Simulation summary

compound; symmetry; case; theory; remark; E_f [eV atom⁻¹]
Ga₆CrLa₂; Fm-3m; -; PET-OMat-S (machine-learned potential); not the ground state; -0.50
Al₂AgMn; P4/mmm; -; LDA; doubtful: it includes the strain energy of another functional's geometry; -0.11
V2Pt; Fmmm; -; optB88-vdW; doubtful: it includes the strain energy of another functional's geometry; -0.34
BiScBa₂O₆; R-3; -; LDA; doubtful: it includes the strain energy of another functional's geometry; -2.80
MoNbSe₂Te₂; Cm; 2D form, 1 layer thick; r2SCAN+D3(BJ); -; -0.51
CaBa₅; P-62m; -; HSE06; -; 0.03
IrLu₆O₁₂; R-3; -; MACE-MPA-0+D3(BJ) (machine-learned potential); -; -3.33
Pd₂PtGe₄; R-3m; -; r2SCAN; -; -0.29
MoCrCN; P-3m1; -; r2SCAN; -; -0.24
Al₂CuTi₃; P2/m; -; MACE-MPA-0 (machine-learned potential); -; -0.28
Co₂IrV₂; P4/mbm; -; PBEsol; -; -0.27
TiPtNiZn; I-4m2; -; SevenNet-0 (machine-learned potential); doubtful: it relaxed to a cell whose proportions differ from the given one's by over 8%; -0.64